{"compound": "MnIrCoAl", "space_group": "P4222", "method": "DFT (PBEsol)", "net spin moment [μ_B/atom]": 1.01}
{"compound": "SrPd2AsP3", "space_group": "Imm2", "system": "-1.6% biaxial strain in the (010) plane", "method": "HSE12s", "energy relative to the unstrained structure [meV/atom]": 6.982, "mean in-plane normal stress in the tension-positive convention [GPa]": -3.590}
{"compound": "STe3Ti2", "space_group": "Pm, no. 6", "method": "rev-vdW-DF2", "calculated energy band gap [eV]": 0.00}
{"compound": "Se2TlYb", "space_group": "P63/mmc, no. 194", "method": "mTASK", "CBM effective mass [mₑ]": 0.39}
{"compound": "AuRu4Ta", "space_group": "F-43m, no. 216", "method": "TM", "E_f [eV atom⁻¹]": 0.25}
{"compound": "Be2CuScTe4", "space_group": "Ama2", "method": "r2SCAN meta-GGA", "E_f [eV atom⁻¹]": -0.56}
{"compound": "Cs6Hg4KP4Rb", "space_group": "Cm, no. 8", "method": "DFT-LDA", "calculated smallest direct gap [eV]": 0.504}
{"compound": "gallium vanadate (GaVO4)", "space_group": "Cmmm, no. 65", "system": "on the lattice of GaTaO4", "method": "DFT-LDA", "calculated smallest direct gap [eV]": 0.278}
{"compound": "Hg5Se4Te", "space_group": "R3m, no. 160", "method": "GAM", "average volume per atom [Å^3/atom]": 34.1}
{"compound": "Ba2BiKO5", "space_group": "Immm, no. 71", "method": "LAK", "remark": "doubtful", "directional harmonic mean hole mass ⟨1/mh*⟩⁻¹ [mₑ]": 1.920}
{"compound": "CH3Cl3Sn", "space_group": "Pnma, no. 62", "method": "vdW-DF-cx", "calculated energy band gap [eV]": 4.01}
{"compound": "HHoS", "space_group": "P-6m2, no. 187", "method": "DFT (PBEsol)", "net spin moment [μ_B/atom]": 1.32}